Calculated properties

## (001) surface of Al-containing Si at +1% strain and a relative H chemical potential of −0.1 eV
r2SCAN results
clearing threshold in Δμ: -1.07 eV
mean surface stress ⟨f⟩: 0.250 N/m
distance to the nearest phase boundary: 0.082 eV